DFT results

Within PBEsol, Ge3Si in P3m1 (-2.4% [1-100] uniaxial strain) is found to have an energy relative to the unstrained structure of 5.178 meV atom⁻¹ and an applied uniaxial stress (σ > 0 for tension) of -3.095 GPa. Within PET-OMat-S (machine-learned potential), gamma-Cu5Zn8 (biaxially strained by +0.5% in the (001) plane) is found to have an energy relative to the unstrained structure of 0.338 meV atom⁻¹ and a mean biaxial stress (tension positive) of 0.823 GPa. MgZnGeO4 in I212121 (+2.4% uniaxial strain along [010], other dimensions held) was studied in MACE-MPA-0 (machine-learned potential), where its energy relative to the unstrained structure equals 2.755 meV atom⁻¹ and its applied uniaxial stress (σ > 0 for tension) equals 2.972 GPa. Ga4TeSe3 in P3m1 (-1.2% [11-20] uniaxial strain) was studied in SevenNet-l3i5+D3(BJ) (machine-learned potential), where its energy relative to the unstrained structure equals 0.587 meV atom⁻¹ and its applied uniaxial stress (σ > 0 for tension) equals -0.600 GPa. Within bond-order (force field), gallium(III) arsenide (+3% [110] uniaxial strain) is found to have an energy relative to the unstrained structure of 6.674 meV atom⁻¹ and an applied uniaxial stress (σ > 0 for tension) of 3.145 GPa. Within PET-MAD-S 1.6 (machine-learned potential), Si4CSn3 in Pm (+2% [010] uniaxial strain) is found to have an energy relative to the unstrained structure of 2.273 meV atom⁻¹ and an applied uniaxial stress (σ > 0 for tension) of 1.644 GPa. tetragonal BaTiO3 in P4mm (-4.5% uniaxial strain along [001], other dimensions held) was studied in PBE, where its energy relative to the unstrained structure equals 9.884 meV atom⁻¹ and its applied uniaxial stress (σ > 0 for tension) equals -5.496 GPa. Within MACE-MPA-0 (machine-learned potential), eta2-AlCu (+4.5% [001] uniaxial strain) is found to have an energy relative to the unstrained structure of 11.15 meV atom⁻¹ and an applied uniaxial stress (σ > 0 for tension) of 5.372 GPa. Within PBE+D3(BJ), NbMo3S3Se2Te3 in Pm ([100] axis strained by +2.25%, remaining dimensions unchanged) is found to have an energy relative to the unstrained structure of 4.570 meV atom⁻¹ and an applied uniaxial stress (σ > 0 for tension) of 3.285 GPa. Within PET-OMat-S (machine-learned potential), CdZnS2 in P3m1 (+1% biaxial strain parallel to (0001), zero out-of-plane strain) is found to have an energy relative to the unstrained structure of 1.878 meV atom⁻¹ and a mean biaxial stress (tension positive) of 1.271 GPa. A sheet of Sb2SeTe2 (-0.75% uniaxial strain along a shortest lattice vector) was studied in SevenNet-0 (machine-learned potential), where its energy relative to the unstrained structure equals 0.189 meV atom⁻¹ and its uniaxial membrane stress (negative in compression) equals -0.244 N/m. Co2Ni3Si10 in Immm (+1.6% [010] uniaxial strain) was studied in MACE-MPA-0 (machine-learned potential), where its energy relative to the unstrained structure equals 1.162 meV atom⁻¹ and its applied uniaxial stress (σ > 0 for tension) equals 1.769 GPa. Within PBEsol, Ta3NbO10 in Amm2 (biaxially strained by +0.8% in the (001) plane) is found to have an energy relative to the unstrained structure of 0.937 meV atom⁻¹ and a mean biaxial stress (tension positive) of 1.308 GPa. Within r²SCAN+D3(BJ), trigonal tellurium in P3121 (+3% [1-100] uniaxial strain) is found to have an energy relative to the unstrained structure of 1.182 meV atom⁻¹ and an applied uniaxial stress (σ > 0 for tension) of 0.500 GPa. Nb5N6 in P63/mcm (+3.6% [11-20] uniaxial strain) was studied in PBEsol, where its energy relative to the unstrained structure equals 18.01 meV atom⁻¹ and its applied uniaxial stress (σ > 0 for tension) equals 14.64 GPa. Within SevenNet-0 (machine-learned potential), Sr2TiNbO6 in I4/m (biaxially strained by +1% in the (001) plane) is found to have an energy relative to the unstrained structure of 2.019 meV atom⁻¹ and a mean biaxial stress (tension positive) of 2.498 GPa. Within PET-OMat-S (machine-learned potential), Zr2GeSiS2 in P-4m2 (-0.8% biaxial strain in the (001) plane) is found to have an energy relative to the unstrained structure of 1.774 meV atom⁻¹ and a mean biaxial stress (tension positive) of -2.099 GPa. Within PBEsol, HgGeSe2 in Pmn21 (+1.2% biaxial strain in the (001) plane) is found to have an energy relative to the unstrained structure of 1.200 meV atom⁻¹ and a mean biaxial stress (tension positive) of 0.709 GPa. potassium niobium oxide in P4mm (-1.5% [110] uniaxial strain) was studied in PET-OMAD-S (machine-learned potential), where its energy relative to the unstrained structure equals 2.205 meV atom⁻¹ and its applied uniaxial stress (σ > 0 for tension) equals -3.637 GPa. Al2NP in P3m1 (+2.4% biaxial strain in the (10-10) plane) was studied in PBEsol, where its energy relative to the unstrained structure equals 11.78 meV atom⁻¹ and its mean biaxial stress (tension positive) equals 5.338 GPa. Within SevenNet-l3i5 (machine-learned potential), Hf2SnSiO8 in I-4m2 (+3% biaxial strain in the (001) plane, other dimensions held) is found to have an energy relative to the unstrained structure of 26.17 meV atom⁻¹ and a mean biaxial stress (tension positive) of 10.57 GPa. SrAgSF in P4/nmm (-3.6% [001] uniaxial strain) was studied in PET-OMAD-S (machine-learned potential), where its energy relative to the unstrained structure equals 3.548 meV atom⁻¹ and its applied uniaxial stress (σ > 0 for tension) equals -1.711 GPa. Within PET-OMat-S (machine-learned potential), 2H-copper scandium oxide (biaxially strained by -3% in the (0001) plane) is found to have an energy relative to the unstrained structure of 17.09 meV atom⁻¹ and a mean biaxial stress (tension positive) of -7.276 GPa. Within SevenNet-0 (machine-learned potential), rocksalt chromium mononitride in Fm-3m (-1% [111] uniaxial strain) (remark: not the ground state) is found to have an energy relative to the unstrained structure of -0.236 meV atom⁻¹ and an applied uniaxial stress (σ > 0 for tension) of 0.821 GPa.